Calculated properties

Q: What does r2SCAN and HSE06 give for Bi2MgRuO6 in P21/c, #14?
A: The frequency of the highest polar LO mode is 652 cm-1.

Task: estimate the r2SCAN + SOC result for holes in SnGe2F6 in C2/c, #15.
Answer: maximum S²σ/τ at 300 K 13 ×10¹⁰ W/(m K² s), maximum S²σ/τ at 600 K 22 ×10¹⁰ W/(m K² s) and maximum S²σ/τ at 900 K 25 ×10¹⁰ W/(m K² s)

Q: What does r²SCAN give for La5Y3O12 in I212121?
A: The calculated smallest direct gap is 3.83 eV.

Q: What does r2SCAN+rVV10 and r2SCAN give for Ge(BF4)2 in C2, #5?
A: The Raman shift of the strongest line is 221 cm-1, the percent area of the most intense Raman band is 13, the Raman scattering efficiency S of the strongest mode is 11 ×10⁻⁹ per cm per sr, the Raman efficiency (total) is 86 ×10⁻⁹ per cm per sr and the average ion-clamped dielectric constant is 2.22.

Task: estimate the r2SCAN and PBEsol+U result for NH4MnAs3S6 in R3, #146.
Answer: frequency of the highest polar LO mode 3395 cm-1

Task: estimate the r2SCAN + SOC result for holes in C5H4Cl2Cu3N3 in P21/m (remark: The undoped crystal's own electrons and holes change the coefficient by 10 μV/K or more up to 10¹⁸ per cm³ at 600 K and up to 10²⁰ at 900 K, and the second set's often at heavier doping and lower temperature too. Those values, of which some even have their sign reversed, hang on the gap, and on giving electrons and holes the same relaxation time. r2SCAN usually makes a gap too narrow. HSE06 gives these bands a gap of 2.11 eV; The holes are so heavy that they may hop rather than move in bands, which the calculation assumes).
Answer: Seebeck coefficient at 600 K and a carrier concentration of 1e+18 cm⁻³ 429 μV/K, Seebeck coefficient at 600 K and a carrier concentration of 1e+19 cm⁻³ 588 μV/K, Seebeck coefficient at 600 K and a carrier concentration of 1e+20 cm⁻³ 394 μV/K and Seebeck coefficient at 600 K and a carrier concentration of 1e+21 cm⁻³ 190 μV/K

Task: estimate the r2SCAN + SOC result for CaYCuTe3 in P21/m, #11 (remark: The undoped crystal's own electrons and holes change the coefficient by 10 μV/K or more up to 10¹⁸ per cm³ at 600 K and up to 10¹⁹ at 900 K, and the second set's often at heavier doping and lower temperature too. Those values, of which some even have their sign reversed, hang on the gap, and on giving electrons and holes the same relaxation time. r2SCAN usually makes a gap too narrow. HSE06 gives these bands a gap of 0.91 eV).
Answer: Seebeck coefficient S (undoped, DOS scattering, 300 K) -229 μV/K, Seebeck coefficient S (undoped, DOS scattering, 600 K) -283 μV/K and Seebeck coefficient S (undoped, DOS scattering, 900 K) -250 μV/K

Q: What does r2SCAN+U give for Mn2Si(P2O7)2 in C2/c (at 300 K)?
A: The frequency ω at which the normalized cumulative κL of 100 nm grains reaches 50% is 77 cm-1 and the frequency ω at which the normalized cumulative κL of 100 nm grains reaches 90% is 419 cm-1.

Task: estimate the r²SCAN result for SrGaSi in P-6m2, #187.
Answer: electron-phonon coupling strength 3.78, share of the total EPC constant due to the three lowest-frequency phonon branches 95 %, superconducting Tc 8.8 K, Tc^aniso 9.0 K, McMillan superconducting critical temperature 5.1 K and critical temperature Tc estimated with the Allen–Dynes equation 8.1 K

Q: What does r²SCAN give for Cu3V4S8 in Cm?
A: The formation enthalpy is -0.92 eV atom⁻¹.

Task: estimate the r²SCAN result for CaBiRuO6 in P-31c, #163 (calculated at 300 K).
Answer: median speed of heat-carrying phonons along the highest-κ direction 2.3 km s⁻¹ and median lifetime of phonons carrying heat along the best-conducting direction 15 ps

Q: What does r2SCAN+U and HSE06 give for Ba2La2NiTe2O12 in R-3?
A: The band center of the strongest IR absorption is 368 cm-1, the IR intensity of the most intense mode is 4110 km/mol, the total IR intensity is 13236 km/mol and the frequency of the highest polar LO mode is 729 cm-1.

Q: What does r²SCAN give for SrCuSbOSe2 in P21/m?
A: The one-dimensional rms displacement of Sr atoms at 298 K is 0.102 angstrom, the one-dimensional rms displacement of Cu atoms at 298 K is 0.136 angstrom, the one-dimensional rms displacement of Sb atoms at 298 K is 0.113 angstrom, the one-dimensional rms displacement of O atoms at 298 K is 0.100 angstrom and the one-dimensional rms displacement of Se atoms at 298 K is 0.103 angstrom.

Task: estimate the r²SCAN result for AgPS3 in C2/m, #12.
Answer: εs 8.4

Q: What does r²SCAN give for Ca5P3H in P63/mcm, #193?
A: The high-frequency dielectric constant ε∞ is 7.81, the ionic permittivity is 24.4, the refr. index is 2.79, the Δn is 0.127, the sub-bandgap reflectance is 0.224 and the electronic polarizability volume is 32.0 Å³ per formula unit.

Q: What does r2SCAN+rVV10 give for Ca8Bi3Sb3 in C2, #5 (calculated at 300 K)?
A: The frequency ω at which the normalized cumulative κL reaches 50% is 30 cm-1 and the frequency ω at which the normalized cumulative κL reaches 90% is 71 cm-1.